formula, space group, case, functional, theoretical widest gap near the Fermi level [eV], theoretical gap between filled and empty levels [eV]
Zn₃Hg₂CdTe₆, No. 8, -, r²SCAN, 0.749, 0.749
Cd6Se5Te, Pmm2, -, TASK, 1.647, 1.647
NiS2, -, "Pt substituting for Ni in a sheet, 1 in 8", HSE06, 2.430, 2.430
ZnCd₅Se₅Te, No. 1, "point defect S_Se (site 2 of 5), 1 in 10", DD-r2SCANH, 1.667, 1.667